Simulation summary

## monoclinic Co1 Fe3 Pt4 [C2/m]
optPBE-vdW results
magnetic moment per atom: 1.47 μB/atom